{"formula": "GaPdLa", "sg": "Pnma, #62", "xc": "r2SCAN meta-GGA", "density [g/cm³]": 8.03, "energy above competing phases [meV/atom]": -27, "cohesive energy [eV/atom]": 4.51, "states at Fermi level [per eV per atom]": 0.42}
{"formula": "Ni17Ti6Ge4Si3", "sg": "Fmm2, #42", "xc": "r2SCAN meta-GGA", "density [g/cm³]": 7.68, "energy above competing phases [meV/atom]": 14, "cohesive energy [eV/atom]": 5.14, "states at Fermi level [per eV per atom]": 0.53}
{"formula": "V7NbAg7GdO8F32", "sg": "P1, #1", "xc": "r2SCANh", "density [g/cm³]": 4.74, "energy above competing phases [meV/atom]": 24}
{"formula": "TaZrN", "sg": "P4/nmm, #129", "xc": "r2SCAN meta-GGA", "density [g/cm³]": 10.95, "energy above competing phases [meV/atom]": 33, "cohesive energy [eV/atom]": 7.42, "states at Fermi level [per eV per atom]": 0.47}
{"formula": "AgTe", "sg": "P-3m1", "experiment": "AgTe (empressite, Pnma): density 7.61 g/cm³ (calculated from cell, X-ray)", "xc": "r2SCAN+D4", "density [g/cm³]": 7.08, "energy above competing phases [meV/atom]": 154, "states at Fermi level [per eV per atom]": 0.72}
{"formula": "ordered Mg0.5Cd0.5S", "sg": "P4/mmm, #123", "xc": "r2SCAN+rVV10", "density [g/cm³]": 4.40, "energy above competing phases [meV/atom]": 49, "cohesive energy [eV/atom]": 3.52}
{"formula": "Zn2CdF6", "sg": "Pnma, #62", "xc": "r2SCAN meta-GGA", "density [g/cm³]": 5.44, "energy above competing phases [meV/atom]": 12, "cohesive energy [eV/atom]": 3.58}
{"formula": "Si5O4Se6", "sg": "P42/m", "xc": "r2SCAN meta-GGA", "density [g/cm³]": 1.51, "energy above competing phases [meV/atom]": 67, "cohesive energy [eV/atom]": 4.78}
{"formula": "ZrLa2S5", "sg": "Pnma, #62", "experiment": "density 5.05 g/cm³", "xc": "r2SCAN+rVV10", "density [g/cm³]": 5.02, "energy above competing phases [meV/atom]": -71, "cohesive energy [eV/atom]": 6.06}
{"formula": "ordered TaSe0.25S1.75", "sg": "P-3m1, #164", "xc": "r2SCAN+rVV10", "density [g/cm³]": 7.17, "energy above competing phases [meV/atom]": 3, "cohesive energy [eV/atom]": 5.98, "states at Fermi level [per eV per atom]": 0.49}
{"formula": "perovskite TaKO3", "experiment": "density 7.013 g/cm³ (perovskite type, X-ray cell volume)", "xc": "r2SCAN meta-GGA", "density [g/cm³]": 7.01, "energy above competing phases [meV/atom]": -87, "cohesive energy [eV/atom]": 6.37}
{"formula": "Hg4Zr5C2N2", "sg": "P-3m1, #164", "xc": "r2SCAN meta-GGA", "density [g/cm³]": 10.15, "energy above competing phases [meV/atom]": 10, "cohesive energy [eV/atom]": 5.23, "states at Fermi level [per eV per atom]": 0.36}